Calculated properties

Calculations on SrSnBi2 in I-42d (temperature: 300, bands: hse06) with derived from Boltzmann transport at a constant relaxation time (r²SCAN's bands fitted to HSE06's, with spin-orbit coupling), and from Boltzmann transport with scattering in proportion to the density of states (r²SCAN's bands fitted to HSE06's, with spin-orbit coupling) yield a S (undoped, T = 300 K, consensus of the CRTA and DOS scattering models) of 0.0 μV K⁻¹.
Calculations on Ni3Hf7S14 in P-3 (temperature: 300, bands: hse06) with derived from Boltzmann transport at a constant relaxation time (r²SCAN's bands fitted to HSE06's, with spin-orbit coupling), and from Boltzmann transport with scattering in proportion to the density of states (r²SCAN's bands fitted to HSE06's, with spin-orbit coupling) yield a S (undoped, T = 300 K, consensus of the CRTA and DOS scattering models) of -334 μV K⁻¹.